Task: estimate the r²SCAN+rVV10 result for a freestanding (011)-oriented HfO<sub>2</sub> thin film 6 cation layers thick, cut from the ferroelectric orthorhombic Pca2_1 phase (polar axis c, with 3 H2O taken up on each face and 1 × (H⁺ taken off on the positive face and H⁺ added on the negative face) per 37 Å² cell) (remark: not checked against measurements).
Answer: avg. O bond length (O CN = 3, positive polar face) 2.10 angstrom, ⟨q<sub>Bader</sub>⟩ of O_3c at the positive polar surface -1.31 e, mean bond length ⟨d⟩ between OH and its 1 cation neighbour on the face with positive bound charge 2.06 angstrom, avg. Bader partial charge of OH (bound to 1 cation, positive polar surface) -0.68 e, d<sub>avg</sub>(OH–cation) for 2-fold coordination at the positive polar surface 2.15 angstrom and mean net charge from Bader analysis of OH with 2 cation neighbours on the polarisation's positive face -0.69 e

Q: What does r²SCAN+rVV10 give for a T-phase (P42/nmc) Hf<sub>0.5</sub>Zr<sub>0.5</sub>O<sub>2</sub> (100) film with 8 layers of metal ions and vacuum on both sides (indexed on a 3.6 × 3.6 × 5.2 Å cell, Hf and Zr in alternate planes, bare) (remark: not checked against measurements; the film left that phase as it relaxed, and what it became depends on the search)?
A: The average bond length of 3-fold coordinated surface O is 2.15 angstrom and the mean QTAIM charge of surface O with 3 nearest-neighbour cations is -1.31 e.

Q: What does r²SCAN+rVV10 give for a freestanding (011)-oriented ZrO<sub>2</sub> thin film 8 cation layers thick, cut from the ferroelectric orthorhombic Pca2_1 phase (polar axis c, with 1 H2O taken up on each face and 1 × (H⁺ taken off on the positive face and H⁺ added on the negative face) per 38 Å² cell) (remark: not checked against measurements)?
A: The average metal–oxygen bond distance for O bonded to 3 cations at the negatively poled surface is 2.11 angstrom, the mean Bader charge on O atoms coordinated to 3 cations on the negatively poled surface is -1.31 e, the average bond length of OH coordinated to 1 cation on the negatively polarized surface is 2.04 angstrom, the mean net charge from Bader analysis of OH with 1 cation neighbour on the polarisation's negative face is -0.66 e, the ⟨d(M–OH)⟩ for μ_2-OH on the P− face is 2.23 angstrom and the mean Bader charge of μ_2-OH on the face at the negative end of the polarization is -0.71 e.

Q: What does r²SCAN+rVV10 give for a free-standing (100) film of 3 cation layers cut from body-centred tetragonal (P42/mnm) ZnO (indexed on a 5.5 × 5.5 × 3.3 Å cell, bare) (remark: not checked against measurements)?
A: The average bond length of 3-fold coordinated surface O is 1.87 angstrom, the mean QTAIM charge of surface O with 3 nearest-neighbour cations is -1.24 e, the average bond length of 4-fold coordinated surface O is 1.96 angstrom and the mean QTAIM charge of surface O with 4 nearest-neighbour cations is -1.26 e.